Computed values

amorphous indium zinc oxide with an atomic In:Zn ratio of 2:1, 10 O atoms (those within 4 Å of the defect) at an O vacancy (charge +2; the missing O was bonded to 3 In and 1 Zn; nearest metals In at 2.3 Å, In at 2.3 Å, In at 2.6 Å, Zn at 2.7 Å and In at 3.3 Å)
functional: r²SCAN
remark: not checked against measurements; a learned potential made the glass; includes a lasting rearrangement of the glass; without the cell's charged background, about 0.2 eV higher per unit of positive charge
mean O 1s binding energy shift in the initial-state approximation, relative to the same atoms without the defect: 0.19 eV

hydroxylated (010) surface of β-Ga2O3 with terminal and bridging OH densities of 5.8 and 5.8 nm⁻², respectively, reaction O-H* + Ga(NMe2)3 → O-Ga(NMe2)2* + HNMe2 (first ligand exchange), 1.37 nm² supercell
functional: r2SCAN+rVV10
remark: a surface atom is also pulled from its site; other bonds change too
length of the newly formed Ga-O bond in the product: 1.95 angstrom

Al2Sc in Fd-3m, free-standing 0.69 nm thick (100) film, 7 atomic layers, both faces Al-terminated
functional: r²SCAN
remark: this method missed its lab check on elements' work functions; the relaxation wasn't fully converged; magnetic here, unlike the bulk, perhaps spuriously
work function Φ: 4.35 eV

gas-phase addition WO2Cl2 + SiCl(CH3)3 → WO(Si(CH3)3(O))Cl3
functional: r2SCAN-D4//ωB97X-D3(BJ)
remark: not checked against measurements
ΔrH(298 K): -72.2 kJ mol⁻¹

interstitial Co in amorphous Al2SiO5, averaged over the lowest-energy site in each cell
functional: r2SCAN+rVV10 on r2SCAN geometries
remark: not checked against measurements; a learned potential made the glass
ε(+2/+1) − Ev: 2.32 eV
ε(+1/-1) − Ev: 3.38 eV

interstitial C near the interface of SiO2 on 4H-SiC(11-20), 6.3 Å into the 4H-SiC from interface 2, bonded to 1 C + 2 Si at charge +2, bonded to 1 C + 3 Si at charge -2
functional: HISS
remark: one site in one model; the same calculation in HSE06 missed its lab check
U_eff (q = +1): 0.76 eV
U_eff (q = 0): 1.06 eV
U_eff (q = -1): 0.38 eV

interstitial H in amorphous In-Sn oxide (In:Sn = 5:1), 155-atom sample no. 2, Fermi level at the conduction band minimum, against ½H2
functional: HSE06 (relaxed in HSE06)
remark: a learned potential made the glass; not checked against measurements
lowest formation energy over sites at charge -1, considering only hydride configurations at -1: 0.88 eV

interstitial O in amorphous InGaZnO4 of low density (5.53 g/cm³), at a site where it rests at charge 0 as a peroxide ion, with O bonded to Zn at 1.89 Å, In at 2.10 Å, and O bonded to Ga at 1.88 Å, Zn at 2.13 Å, Fermi level at the conduction band minimum, against ½O2
functional: HSE06
remark: a learned potential made the glass; not checked against measurements, and a related check on crystals missed; a single hole may be bound too weakly; one site in one model
defect formation energy, q = -1: 0.21 eV

CH2OH on Ru(10-15) at an initial Cp coverage of 1.8 nm⁻², supercell area of 1.69 nm²
functional: RPBE//rev-vdW-DF2
remark: the same calculation in rev-vdW-DF2 missed its lab check on clean surfaces
formation energy taking CH4(g), H2O(g) and H2(g) as reference states: 1.48 eV

ordered In0.5Ga0.5As, Ga recoil, ZB with CuAu ordering, 4 As nearest neighbours, 144-atom cell, 0 K, PKA direction [-0.61 -1 0.69], 12° off the nearest-neighbour bond, straight-line miss distance 0.5 Å at the As atom 2.4 Å ahead, single run at 15.7 eV
functional: r2SCAN molecular dynamics
E_pot(t = 6.45 fs) − E_pot(perfect crystal): 1.13 eV
E_pot(t = 8.22 fs) − E_pot(perfect crystal): 2.03 eV
E_pot(t = 11.99 fs) − E_pot(perfect crystal): 4.99 eV
E_pot(t = 19.53 fs) − E_pot(perfect crystal): 8.06 eV
E_pot(t = 27.42 fs) − E_pot(perfect crystal): 3.48 eV
E_pot(t = 38.16 fs) − E_pot(perfect crystal): 3.33 eV

Mo(PF3)6(a) → Mo(PF3)5(a) + PF3(a) on Mo(110) precovered with 8.0 × 10¹⁴ CO/cm², supercell area of 1.75 nm²
functional: rev-vdW-DF2
remark: this method missed its lab check on clean surfaces' barriers
intrinsic activation energy of the surface step, from the adsorbed reactant: 1.48 eV
saddle-point energy with respect to the gaseous reactant: 0.93 eV

amorphous In-Ga-Zn-O (In:Ga:Zn = 2:3:1), O atom (of those within 4 Å) whose 1s level changes most at an O vacancy holding one H (charge -1; with two electrons trapped on metals)
functional: HSE06 on r2SCAN geometries
remark: such values missed their lab check; a learned potential made the glass; some sites may ionize in a larger cell; some sites aren't minima in HSE06; some sites include a lasting rearrangement of the glass; most sites are probably less stable than at charge +1
mean magnitude of the ¹⁷O quadrupolar coupling constant C_Q over 30 sites: 4.19 MHz
minimum magnitude of the ¹⁷O quadrupolar coupling constant C_Q over 30 sites: 2.44 MHz
greatest magnitude of C_Q = e²qQ/h for ¹⁷O among 30 sites: 7.12 MHz
site-to-site variation in the absolute ¹⁷O quadrupole coupling constant C_Q (1σ, 30 sites): 1.37 MHz
absolute value of C_Q(¹⁷O), averaged over the 4 sites with 2 In + 1 Ga coordination: 5.36 MHz
absolute value of C_Q(¹⁷O), averaged over the 3 sites with 2 In + 2 Ga coordination: 2.94 MHz